First-principles data

| compound | case | theory | remark | shortest bond length from P to its first coordination sphere [Å] | maximum distance from P to its first-shell neighbors [Å] |
|---|---|---|---|---|---|
| cristobalite-type boron phosphate | +1.5% biaxial strain in the (110) plane | DFT-r2SCAN | doubtful | 1.529 | 1.529 |